| Crystal | Symmetry | Case | Method | Remark | Result |
|---|---|---|---|---|---|
| InSnBr3 | No. 161 | (11-20) surface, thickness t = 8.0 Å | hybrid DFT (HSE06) | - | CBM depth below vacuum 3.12 eV |
| IrCo2Al4 | No. 166 | (0001) surface, thickness t = 19.4 Å | DFT-PBEsol | - | electron work function 4.55 eV |
| YW4O12 | No. 139 | - | DFT (r2SCAN) | - | electronic DOS in a window of about ±0.4 eV centered on the Fermi energy 0.209 states/eV per atom |
| HfGeSi2O8 | No. 35 | substitutional N impurity at the O site (next to 1 Ge, 1 Hf and 1 Si), substitution level 1/16 | r2SCAN+D3(BJ) | - | energy of substitution 4.86 eV |
| Ag2GeSbS4 | No. 31 | substitutional Te impurity at the Sb site, substitution level 1/4 | DFT-PBEsol | - | electronic DOS in a window of about ±0.4 eV centered on the Fermi energy 0.160 states/eV per atom |
| LuFe2Si2 | No. 139 | (100) surface, thickness t = 7.7 Å | HSE12s | - | magnetic moment per atom 1.08 Bohr magnetons per atom |
| Zr4Ir4Fe3Co | P2/m | - | DFT-PBEsol | - | magnetic moment per atom 0.47 Bohr magnetons per atom |
| SrCa2YPt | No. 10 | - | DFT-PBEsol | - | a 5.424 angstrom; b-axis length 5.673 angstrom; length of lattice vector c 5.676 angstrom |
| MnNi4Ge | No. 12 | (100) surface, thickness t = 7.5 Å | DFT (r2SCAN) | - | electron work function 4.29 eV |
| Hg4Se3S | Cm | - | MACE-MPA-0 (machine-learned potential) | - | bulk modulus B 41 GPa |
| SrY2Ag2Al7 | No. 12 | neutral Y antisite on the Ag site, relative to the pure elements, supercell of 36 atoms | r2SCAN+SOC | doubtful: it includes the strain energy of another functional's geometry | E_f 1.33 eV |
| K3F2Br | No. 71 | (100) surface, thickness t = 8.5 Å | r2SCAN+SOC | - | CBM depth below vacuum 0.90 eV |